Cu₂Ge₂Se₂TeS in Pm, No. 6
functional: rVV10
mean first-shell distance at the Cu site: 2.882 angstrom

Sn₂Ag₃Cu₃ in Pm, No. 6
functional: PBEsol
mean first-shell distance at the Cu site: 2.612 angstrom

PbCu₃O₄ in Cm, No. 8
functional: rev-vdW-DF2
mean first-shell distance at the Cu site: 1.983 angstrom